Calculated properties

When Cs4RbCuSb2 (R-3m) (+2% axial strain in the [1-100] direction) is calculated with HSE06 hybrid DFT, the conduction-band effective mass is 0.20 m_e.

We ran DFT (PBEsol) on Li5SbO5 (C2/m) (keeping the Li5BiO5 lattice) and found that its conduction-band effective mass is 0.52 m_e.

We ran r2SCAN meta-GGA on MnS (P42/mnm) (at 7.5 GPa) (remark: doubtful) and found that its conduction-band effective mass is 1.61 m_e.

When C4H12CuN2O4 (P21/c) (at 2 GPa) is calculated with optB86b-vdW+U (remark: doubtful), the conduction-band effective mass is 5.06 m_e.

We ran r2SCAN meta-GGA on SrAg2Se2 (C2/c) (on the lattice of SrAg2Te2) and found that its conduction-band effective mass is 0.20 m_e.

We ran rev-vdW-DF2 on LuInCl6 (C2/m) and found that its conduction-band effective mass is 0.81 m_e.

When ordered Hg0.25Mg0.75S (R3m) is calculated with WC, the conduction-band effective mass is 0.18 m_e.

We ran LAK on ordered PbMgSe0.5Te1.5 (P-4m2) and found that its conduction-band effective mass is 0.83 m_e.

When YScSe2O6F2 (Pm) (under biaxial strain of -0.8% in the (010) plane) is calculated with DFT (PBEsol), the conduction-band effective mass is 2.23 m_e.

We ran r2SCAN meta-GGA on Rb2AgCoCl6 (P-3m1) and found that its conduction-band effective mass is 1.95 m_e.

When ordered BaSn0.25Ge0.75O3 (P1) (under biaxial strain of -2% in the (001) plane) is calculated with DFT (PBEsol), the conduction-band effective mass is 0.53 m_e.

We ran DFT (PBEsol) on Ba2TlPCl2 (P-6m2) and found that its conduction-band effective mass is 0.37 m_e.

We ran r2SCAN meta-GGA on Ac2HfN2S2 (I4/mmm) (+3% axial strain in the [001] direction) and found that its conduction-band effective mass is 0.42 m_e.

When ordered Hg0.125Mg0.875S0.75Se0.25 (P3m1) is calculated with HLE16, the conduction-band effective mass is 0.49 m_e.

When MgIn2SiN4 (I-42m) (under biaxial strain of +2.4% in the (001) plane) is calculated with MS0, the conduction-band effective mass is 0.19 m_e.

When MgHgZn4Te6 (P3m1) is calculated with GLLB-SC, the conduction-band effective mass is 0.09 m_e.

We ran rev-vdW-DF2 on I3F (Cmc21) and found that its conduction-band effective mass is 0.35 m_e.

We ran DFT-LDA on InAl4N5 (Imm2) and found that its conduction-band effective mass is 0.32 m_e.

We ran rVV10 on C2HgN2Se2 (P21/c) (-1% axial strain in the [010] direction) and found that its conduction-band effective mass is 0.97 m_e.

We ran r²SCAN+D3(BJ) on IrSi4O10 (P4/ncc) (remark: doubtful) and found that its conduction-band effective mass is 5.25 m_e.

When Cu2ZnO4 (I41/a) (under biaxial strain of -1.2% in the (001) plane) is calculated with r2SCAN meta-GGA (remark: doubtful), the conduction-band effective mass is 8.28 m_e.

We ran DFT (PBEsol) on GaAl7As8 (Pmm2) (remark: doubtful) and found that its conduction-band effective mass is 0.33 m_e.

We ran DFT (PBEsol) on AgAu2AsS4 (Pmn21) and found that its conduction-band effective mass is 0.74 m_e.

We ran TPSS on BaPbHgO2Cl2 (Cm) (on the lattice of BaPbHgO2Br2) and found that its conduction-band effective mass is 0.89 m_e.